[AM05] In3GaAl2N6 (P3m1), +2.4% biaxial strain in the (0001) plane, other dimensions held: strain energy per atom = 15.72 meV per atom, mean in-plane stress σ∥ (positive = tensile) = 7.838 GPa
[PBEsol] Mg2CdZnO4 (Cm), +1% biaxial strain in the (001) plane, other dimensions held: strain energy per atom = 2.014 meV per atom, mean in-plane stress σ∥ (positive = tensile) = 2.469 GPa
[PET-MAD-S 1.6 (machine-learned potential)] gamma′-TaCo3, +0.8% biaxial strain in the (111) plane: strain energy per atom = 2.482 meV per atom, mean in-plane stress σ∥ (positive = tensile) = 4.183 GPa
[r2SCAN] Al2AsSb (I-42d), -1.2% biaxial strain in the (001) plane: strain energy per atom = 2.454 meV per atom, mean in-plane stress σ∥ (positive = tensile) = -1.274 GPa
[GFN1-xTB (tight binding)] alpha-titanium (P63/mmc), +2% uniaxial strain along [0001], other dimensions held: strain energy per atom = 6.187 meV per atom, uniaxial stress (+ tensile, − compressive) = 4.315 GPa
[optB86b-vdW] zinc-blende ZnO, -2.4% uniaxial strain along [110]: strain energy per atom = 2.497 meV per atom, uniaxial stress (+ tensile, − compressive) = -2.671 GPa
[PBEsol+D3(BJ)] MgBe5S2Te4 (P3m1), +3% uniaxial strain along [0001]: strain energy per atom = 7.387 meV per atom, uniaxial stress (+ tensile, − compressive) = 3.933 GPa
[sX-LDA] PbSe2 (I4/mcm), -1.5% uniaxial strain along [100]: strain energy per atom = 0.644 meV per atom, uniaxial stress (+ tensile, − compressive) = -0.516 GPa